DFT results

HSE run on Pb₃SnO₆(112̄0) surface in R3̄, 11.9 Å film finished: conduction band minimum below the vacuum level = 3.80 eV
HSE run on In3Al2P4Sb in R3m, (11-20) surface, 8.3 Å film finished: conduction band minimum below the vacuum level = 3.82 eV
HSEsol run on Rb₂Au₂SeTe(010) surface in Amm2, 7.0 Å film (remark: doubtful: the cells may differ in a second way, such as a distortion that only some of them made, so their differences needn't come from the stated change) finished: conduction band minimum below the vacuum level = 2.52 eV
HSE run on SnPS₃, Tl substituting for Sn (TlSn) in a sheet, 25% Tl (remark: doubtful) finished: conduction band minimum below the vacuum level = 5.29 eV